First-principles data

We ran r2SCAN on r2SCAN+rVV10 geometries on a surface Mo atom (bonded to 10 Mo, and to O of the adsorbate; level with the adsorbate-free surface's top heavy atom; one of 2 alike) beside reacted SOCl2 (split into S (on Mo), O (on Mo) and 2 × Cl (on Mo)) on bare (110)-oriented molybdenum surface (coverage 0.89 per nm²) (remark: other products may be lower) and found that its Q_Bader of Mo (ground state) is 0.33 e, its Bader atomic charge q(Mo) in the core-hole final state, hole charge counted is -0.12 e and its CLS_max − CLS_min for Mo 3d5/2 over like atoms (initial state) is 0.18 eV.